Calculations on the V_Al⁰ defect in Al₂Ti₃Hf₂C₃ (space group R-3m) (40-atom cell) with r²SCAN yield an average nearest-neighbor outward relaxation at the defect site of 0.008 Å and a largest atomic shift in the host crystal of 0.053 Å. Calculations on W2TiMoTe8 (space group P3m1) with OFR2 yield a density of states within about 0.4 eV of the Fermi energy of 0.262 states/eV per atom. Calculations on Nb4AlC2As (space group P-6m2) with GGA-PBEsol yield a density of states within about 0.2 eV of the Fermi energy of 0.378 states/eV per atom, a Voigt–Reuss–Hill shear modulus of 123.1 GPa, a Young's modulus (Voigt–Reuss–Hill average) of 305.4 GPa, an elastic stiffness coefficient c11 of 335.2 GPa, an elastic stiffness coefficient c12 of 95.63 GPa and an elastic stiffness coefficient c13 of 149.9 GPa. With SG4, we obtain for Ga substituting for Ge (8-fold site) in Y4Ni2SnGe4 (space group P-1) (1 in 12) (remark: doubtful: it includes the strain energy of another functional's geometry) a substitution energy E_sub of 0.28 eV. With r2SCANh, we obtain for Mg2ZnNiO4 (space group Cmmm) (remark: not the ground state) a calculated band gap Eg of 3.29 eV. Calculations on the Sn_Sb defect (next to 2 Au and 3 Se) in AuSb₃Se₃ (space group P2₁/m) (1 in 12) with r²SCAN yield a density of states within about 0.4 eV of the Fermi energy of 0.321 states/eV per atom. Calculations on the (010) surface of GaAlN2 (space group Pna21) (6.3 Å film) with HSE (remark: doubtful: the run may have ended in a false, metastable or unconverged electronic or spin state) yield an electron affinity χ of 3.01 eV. With GGA-PBEsol, we obtain for the (11-20) surface of GeSi6C (space group R3m) (9.2 Å film) a specific surface energy of 1.26 J/m2.